| crystal | system | functional | remark | Morse-corrected vibrational frequency [cm^-1] |
|---|---|---|---|---|
| (0001)-oriented α-Al2O3 with a hydroxylated surface (15.3 bridging OH sites/nm²) | band of the O-H stretch of hydrogen-bonded OH bonded to two Al (the lower in wavenumber of 2 such; 2 modes per cell) at the reacting site before the step O-SiMe3* + TiCl4 → O-TiCl3* + SiMe3Cl (earlier: SiMe3(NMe2) binds at O-H and loses NMe2 as HNMe2), cell area 1.4 nm² | r²SCAN+rVV10 | such values missed their lab check in r2SCAN+rVV10; rough for a hydrogen-bonded group | 3381 |
| amorphous Si3N4 at surface coverages of 4.3 nm⁻² for NH2 and 4.3 nm⁻² for NH | band of the symmetric N-H stretch of hydrogen-bonded NH2 bonded to Si (one mode per cell) at the reacting site after the step N-H* + Hf(NMe2)4 → N-Hf(NMe2)3* + HNMe2, cell area 1.2 nm² | r²SCAN+rVV10 | such values missed their lab check in r2SCAN+rVV10; one small patch, and a learned potential made the glass; the product may have lower forms; rough for a hydrogen-bonded group | 3352 |
| α-cristobalite SiO2(101) with 4.9 single silanols per nm² | band of the O-H stretch of weakly hydrogen-bonded OH bonded to Si (one mode per cell) at the reacting site after the step O-H* + Hf(MeCp)2Me(OMe) → O-Hf(MeCp)Me(OMe)* + MeCpH, 1.6 nm² cell | r²SCAN+rVV10 | such values missed their lab check in r2SCAN+rVV10; the product may have lower forms; rough for a hydrogen-bonded group | 3540 |